According to rev-vdW-DF2, GeH₄/Pd(111), clean surface (coverage 0.95 per nm², reacted: split into GeH (on Pd) and 3 × H (on Pd), 3 Ge-H bonds opened) has a d_min(Ge_ads-Pd_surf) of 2.36 Å.